First-principles data

crystal, space group, functional, ΔHf [eV atom⁻¹]
Sc3Ni7Si4, No. 12, r²SCAN, -0.7